Crystal; Space group; System; Functional; Result
L12 DyAl3; -; (111) facet, 9.7 Å thin film; DFT (PBEsol); "density of states within about 0.2 eV of the Fermi level 2.020 states/eV per atom; spin polarisation near the Fermi level -71.44 %; largest spin moment on one atom 4.779 μB"
Mn1 Ta2 W1; Fm-3m, No. 225; (110) facet, 6.6 Å thin film; DFT-LDA; "density of states within about 0.2 eV of the Fermi level 1.113 states/eV per atom; spin polarisation near the Fermi level -2.26 %; largest spin moment on one atom 1.784 μB"
C1 Nb2 Ti1; P63/mmc, No. 194; -; vdW-DF; density of states within about 0.2 eV of the Fermi level 1.130 states/eV per atom
Mo1 Ta3 W2; P4/mmm, No. 123; -; r2SCAN meta-GGA; density of states within about 0.2 eV of the Fermi level 0.738 states/eV per atom
Fe4 Zn3; -; film, in (001) orientation,, thickness ≈ 10 Å, indexed as {100} in the underlying cubic cell, Hg substituted for the outermost Zn; HSE06 hybrid DFT; "density of states within about 0.2 eV of the Fermi level 0.349 states/eV per atom; spin polarisation near the Fermi level -36.18 %; largest spin moment on one atom 3.047 μB"
ScAuSn; P63mc; (10-10) surface, 7.8 Å film; r2SCAN meta-GGA; density of states within about 0.2 eV of the Fermi level 0.536 states/eV per atom
Fe3 Mn1 Ni1; I4mm, No. 107; (110) facet, 7.9 Å thin film; SOGGA; "density of states within about 0.2 eV of the Fermi level 1.468 states/eV per atom; spin polarisation near the Fermi level -18.87 %; largest spin moment on one atom 2.772 μB"
CaY2Te3; -; (010) film, about 9 Å thick, with Pb for the outermost Ca; r2SCAN meta-GGA; density of states within about 0.2 eV of the Fermi level 0.643 states/eV per atom